DFT results

When a phosphorus dopant on a nitrogen site in TaN (P6$_3$/mmc, no. 194) (sublattice concentration 1/18) is calculated with r2SCAN meta-GGA, the energy of substitution is 4.18 eV.

When an arsenic dopant on a germanium site (next to 2 Si and 2 Sn) in ordered Sn$_{0.125}$Si$_{0.375}$Ge$_{0.5}$ (Pmm2, no. 25) (sublattice concentration 1/16) is calculated with MACE-MPA-0 (machine-learned potential), the energy of substitution is -0.15 eV.